With RPBE, we obtain for a single Nb adatom at a B step (with a triangular microfacet) of Ir(111) (remark: the same calculation in r2SCAN+rVV10 missed its lab check on metal adatoms) an adsorption energy at the step foot, relative to the free atom (negative = bound) of -7.420 eV.